Computed values

formula; symmetry; method; remark; mean bond length at the Cr site for 10-fold coordination [Å]
RuRhCr₂P₄; Pm; DFT (PBEsol); not the ground state; 2.523